Computed values

Crystal	Space group	Method	Shortest distance between tellurium and a neighbouring atom [angstrom]
Te	C2/m	GGA-PBEsol	3.144